Simulation summary

transition-state theory on r2SCAN+rVV10 (no better than guessing on published processes) gives the initial uptake of triethylaluminium with no inhibitor on clean W(110) surface versus an a-SiO2 surface with 4.1 OH groups per nm² (precursor supplied at 10 Pa) (remark: this method missed its lab check on sticking probabilities; first steps on ideal surfaces, not a film's selectivity; one patch of a glass that a learned potential made; the slab has a lower form; this approach missed its lab check on selectivity; uptake on W(110) may be too high) a log10 of the ratio of the uptake rate on W(110) to that on SiO2 at 150 °C of 0.0, a log10 of the ratio of the uptake rate on W(110) to that on SiO2 at 250 °C of 0.0 and a log10 of the ratio of the uptake rate on W(110) to that on SiO2 at 350 °C of 0.0.